First-principles data

When H3O⁺-mediated Si–C bond hydrolysis in SiF3–CH3 (low-k SiCOH cluster model) in aqueous solution (3 additional explicit water molecules, 1 M etchant, associative mechanism) is calculated with PBE0-D3(BJ)/SMD//B3LYP-D4 (remark: this method missed its lab check; probably too high, as the hydronium must stay beside the bond), the Gibbs energy of the reactant complex relative to the separated reactants (25 °C) is 35.5 kJ/mol, the Gibbs energy of the first transition state relative to the separated reactants (Si-O forms and H transfer, 25 °C) is 104.3 kJ/mol, the Gibbs energy of the first intermediate relative to the separated reactants (adduct, 25 °C) is 81.2 kJ/mol, the Gibbs energy of the second transition state relative to the separated reactants (Si-O forms and H transfer, 25 °C) is 135.3 kJ/mol, the Gibbs energy of the second intermediate relative to the separated reactants (adduct, 25 °C) is 109.1 kJ/mol and the Gibbs energy of the third intermediate relative to the separated reactants (adduct, 25 °C) is 66.9 kJ/mol. When the aqueous cleavage of the Si-Si bond of SiH2(OH)-SiH2PH2 (a cluster model of phosphorus-doped silicon) by HF (3 additional explicit water molecules, 1 M etchant, associative mechanism) is calculated with LC-ωPBE-D3(BJ)/SMD//B3LYP-D4 (remark: this method missed its lab check), the Gibbs energy of the reactant complex relative to the separated reactants (25 °C) is 22.8 kJ/mol, the Gibbs energy of the first transition state relative to the separated reactants (Si-F forms and H transfer, 25 °C) is 63.7 kJ/mol, the Gibbs energy of the intermediate relative to the separated reactants (adduct, 25 °C) is 55.7 kJ/mol, the Gibbs energy of the second transition state relative to the separated reactants (Si-Si breaks and 2 H transfers, 25 °C) is 101.7 kJ/mol and the Gibbs energy of the product complex relative to the separated reactants (25 °C) is -81.9 kJ/mol. We ran ωB97M-V/C-PCM//B3LYP-D4 on the hydrolytic cleavage in water of the germanium–hydrogen bond of germanium modeled as a GeH(GeH3)2–H cluster (1 further explicit water, in pure water, direct path with no adduct) (remark: this method missed its lab check) and found that its Gibbs energy of the reactant complex relative to the separated reactants (25 °C) is 30.8 kJ/mol, its Gibbs energy of the transition state relative to the separated reactants (Ge-O forms, Ge-H breaks and H transfer, 25 °C) is 214.6 kJ/mol and its Gibbs energy of the product complex relative to the separated reactants (25 °C) is 31.9 kJ/mol. When aqueous Si-Cl hydrolysis on post-halogen-etch Si (SiH2(SiH3)-Cl cluster) with H3O⁺ as the acid (3 additional explicit water molecules, 1 M etchant, associative mechanism) is calculated with DLPNO-CCSD(T)/CBS//B3LYP-D4 plus ωB97M-V/SMD solvation (remark: this method missed its lab check; probably too high, as the hydronium must stay beside the bond), the Gibbs energy of the reactant complex relative to the separated reactants (25 °C) is 38.9 kJ/mol, the Gibbs energy of the intermediate relative to the separated reactants (adduct, 25 °C) is 58.2 kJ/mol, the Gibbs energy of the second transition state relative to the separated reactants (Si-Cl breaks and H transfer, 25 °C) is 77.9 kJ/mol and the Gibbs energy of the product complex relative to the separated reactants (25 °C) is 64.5 kJ/mol.